Simulation summary

Calculations on the (11-20) surface of TiMo2 in P-3m1 (8.8 Å film) with PET-MAD-S 1.6 (machine-learned potential) yield a surface energy of 2.79 J/m².
With PBEsol, we obtain for a (110)-oriented Hf4MoPd3 surface in P4/mmm, No. 123 (slab thickness = 4.6 Å) a surface energy of 1.85 J/m².
Calculations on the (100) surface of Ti3Ru4Al in I4/mmm (10.7 Å film) with PBEsol yield a surface energy of 2.81 J/m².
With WC, we obtain for a (001)-oriented Pd5Au2Zn2 surface in C2/m, No. 12 (slab thickness = 11.3 Å) (remark: doubtful: it includes the strain energy of another functional's geometry) a surface energy of 1.57 J/m².
Calculations on a (010)-oriented PbSnS2 surface in Pmmn, No. 59 (slab thickness = 5.8 Å) with WC (remark: doubtful: it includes the strain energy of another functional's geometry) yield a surface energy of 0.13 J/m².
Calculations on a (001)-oriented Ti3Nb2 surface in I4/mmm, No. 139 (slab thickness = 14.5 Å) with PET-MAD-S 1.6 (machine-learned potential) yield a surface energy of 1.78 J/m².
With MACE-MPA-0 (machine-learned potential), we obtain for a (111)-oriented NiCd3 surface in Pm-3m, No. 221 (slab thickness = 9.5 Å) a surface energy of 0.50 J/m².
With SevenNet-l3i5 (machine-learned potential), we obtain for a (100)-oriented Y2Ni2Cu3 surface in C2/m, No. 12 (slab thickness = 4.4 Å) a surface energy of 0.95 J/m².
Calculations on a (100)-oriented Ti2Pd2In surface in P4/mbm, No. 127 (slab thickness = 3.7 Å) with r2SCAN+SOC yield a surface energy of 1.66 J/m².
With vdW-DF3-opt1, we obtain for a (101)-oriented Pd4Te surface in P-421c, No. 114 (slab thickness = 7.9 Å) (remark: doubtful: it includes the strain energy of another functional's geometry) a surface energy of 1.24 J/m².
Calculations on a (11-20)-oriented In5AsSb4 surface in R-3m, No. 166 (slab thickness = 8.4 Å) with HSE12s (remark: doubtful: it includes the strain energy of another functional's geometry) yield a surface energy of 0.42 J/m².
With r2SCAN+D3(BJ), we obtain for the (001) surface of Ba2Si in Pnma (14.9 Å film) a surface energy of 0.55 J/m².
Calculations on the (001) surface of SrRu2Ge2 in Fddd (9.7 Å film) with HSE06 (remark: doubtful: it includes the strain energy of another functional's geometry) yield a surface energy of 2.17 J/m².
With BLYP, we obtain for the (11-20) surface of ZrAuIn in P63/mmc (7.2 Å film) (remark: doubtful: it includes the strain energy of another functional's geometry) a surface energy of 0.89 J/m².
Calculations on the (11-20) surface of SrLaAg2Ge2 in P-3m1 (6.8 Å film) with HSE06 (remark: doubtful: it includes the strain energy of another functional's geometry) yield a surface energy of 1.03 J/m².
Calculations on the (001) surface of TiPSe in Immm (12.0 Å film) with LDA (remark: doubtful: it includes the strain energy of another functional's geometry) yield a surface energy of 1.73 J/m².
Calculations on a (001)-oriented Hf2Pt3 surface in I4/mmm, No. 139 (slab thickness = 21.8 Å) with N12 (remark: doubtful: it includes the strain energy of another functional's geometry) yield a surface energy of 2.18 J/m².
With HSE06, we obtain for a (100)-oriented Fe3Ir surface in Pmmn, No. 59 (slab thickness = 6.0 Å) (remark: doubtful: it includes the strain energy of another functional's geometry) a surface energy of 1.04 J/m².
With r2SCAN, we obtain for a (10-10)-oriented MoCr2 surface in P63/mmc, No. 194 (slab thickness = 12.4 Å) a surface energy of 3.17 J/m².
Calculations on a (001)-oriented CrPd5Au6 surface in Immm, No. 71 (slab thickness = 6.0 Å) with r2SCAN (remark: not the ground state) yield a surface energy of 1.39 J/m².
Calculations on a (10-10)-oriented Fe2CoNi3 surface in P-3m1, No. 164 (slab thickness = 8.5 Å) with r2SCAN-L (remark: doubtful: it includes the strain energy of another functional's geometry) yield a surface energy of 2.25 J/m².
Calculations on the (101) surface of Ca5PdAg4 in P4/mmm (14.1 Å film) with HISS (remark: doubtful: it includes the strain energy of another functional's geometry) yield a surface energy of 0.71 J/m².
With HSE06, we obtain for a (0001)-oriented Fe3Pt surface in P63/mmc, No. 194 (slab thickness = 10.6 Å) (remark: doubtful: it includes the strain energy of another functional's geometry) a surface energy of 1.75 J/m².
With HSE06, we obtain for a (11-20)-oriented NbPtCu surface in P-6m2, No. 187 (slab thickness = 4.3 Å) (remark: doubtful: it includes the strain energy of another functional's geometry) a surface energy of 2.06 J/m².